Calculated properties

[HSE06] InGaZnO4 [P2/m, monoclinic], vanadium replacing Ga, Ga and Zn ordered in rows, charge +1, spin 1/2, about Cs symmetry, nucleus: O with 1 V at 1.71 Å and 2 Zn at 2.05 Å, 1.71 Å from the atom with the most spin: p-projected spin magnetization within the atom's PAW sphere = -0.049 electrons
[HSE06 on r2SCAN geometries] C [Fd-3m, cubic], Bi substituting for C at the (111) coherent twin boundary, in the q = +1 charge state (remark: not checked against measurements): E_seg at the site nearest the fault plane, negative for binding = -0.545 eV
[PBEsol on rescaled r2SCAN geometries] Ta [Im-3m, cubic], unsupported Ø 0.63 nm nanowire with [110] axial orientation, made, 8 atoms/cell (remark: functionals differ widely on its moments; its moments gain little, and may vanish with more k-points): density of states at the Fermi level = 1.11 states/(eV atom)
[HISS] monoclinic ZrO2 [P21/c], Ru on Zr's site, net spin 2 μB at charge 0 and 1 μB at charge -1 (remark: such values missed their lab check): relaxation energy in charge state 0, from the equilibrium geometry of charge state -1 = 0.93 eV, HR factor, q = 0, starting at the q = -1 geometry = 15, effective harmonic phonon energy of the q = 0 potential energy curve in the 0/-1 configuration coordinate diagram = 54 meV, relaxation energy in charge state -1, from the equilibrium geometry of charge state 0 = 0.96 eV, HR factor, q = -1, starting at the q = 0 geometry = 16, effective harmonic phonon energy of the q = -1 potential energy curve in the 0/-1 configuration coordinate diagram = 53 meV
[HSE06 ΔSCF] amorphous InGa3Zn2O8 capped with amorphous HfO2, Zn atom (bonded to 2 O at 1.91 to 1.98 Å and 1 In at 2.76 Å; 1.6 Å from the defect's centre; 3.3 Å into the amorphous InGa3Zn2O8 from the interface) at an O vacancy (charge 0; 2.5 Å into the amorphous InGa3Zn2O8 from the interface) in a stack (remark: atoms' shifts narrowly missed their lab check; one small model of the interface): Zn 2p core-level shift with respect to the mean binding energy in the interior of a-InGa3Zn2O8 without the defect = 0.22 eV
[optB88-vdW//r2SCAN+rVV10] amorphous SiO2 with 4.1 OH/nm², reaction O-H* + HfI4 → O-HfI3* + HI at a full inhibitor layer of bis(dimethylamino)dimethylsilane (bound by SiMe2(NMe2)2 + H* → SiC4H12N* + C2H7N; 2.1 per nm²), less one molecule per cell,, A = 1.45 nm² per cell (remark: not checked against measurements; one patch of a glass that a learned potential made; the reference layer relaxed to a lower form; the slab has a lower form): energy of the adsorbed products relative to the separated reactants = -0.57 eV
[RPBE//rev-vdW-DF2] dissociation of adsorbed CH3C(CH2)OH into CH3C(CH)OH* and H* on Si-terminated CoSi2(111) (remark: not checked against measurements): ΔE_rxn (species adsorbed separately) = -0.11 eV
[r2SCAN+rVV10] pristine W(110), reaction Mo(NtBu)2(NMe2)2 → Mo(NtBu)2(NMe2)* + NMe2* (Mo(NtBu)2(NMe2)2 = bis(tert-butylimido)bis(dimethylamido)molybdenum) at a full inhibitor layer of 3-hexyne (bound by hexyne → C6H9* + ½ H2; 3.4 per nm²), A = 1.48 nm² per cell (remark: not checked against measurements; a product has no bond to the surface, and might desorb): energy of the adsorbed products relative to the separated reactants = 2.31 eV
[LAK] Li3In2 [R-3m, rhombohedral], after r2SCAN structural relaxation: average Fermi velocity = 10.9 ×10⁵ m/s
[rev-vdW-DF2] HCOOH(ads) on Ru(10-15) (remark: this method missed its lab check on binding energies; some starts fell apart, so it may be short-lived): Gibbs free energy change on adsorption (harmonic) at 200 °C and 10 Pa = -0.04 eV, Gibbs free energy change on adsorption (harmonic) at 300 °C and 10 Pa = 0.22 eV, Gibbs free energy change on adsorption (harmonic) at 400 °C and 10 Pa = 0.48 eV
[RPBE-D3//r2SCAN+rVV10] AsH3/monolayer MoS2, freestanding, molecularly adsorbed at 0.72 per nm² (remark: not checked against measurements): Ead (negative values indicate attraction to the surface) = -0.23 eV
[HSE06] diamond cubic Si [Fd-3m], Ar migration by the interstitial mechanism, path: the lowest for long-range travel, charge 0 (remark: a rival form or path lies close; the same calculation in r2SCAN missed its lab check): ΔP_min, lowest principal value of the transition-state elastic dipole tensor less the orientational average of the ground-state one (P > 0 for expansion) = -14.7 eV, intermediate principal component of the activation elastic dipole, saddle point minus orientation-averaged ground state (positive if it expands the crystal) = 7.2 eV, largest principal value of the saddle-point elastic dipole tensor relative to the orientationally averaged ground-state dipole tensor (positive for lattice expansion) = 7.2 eV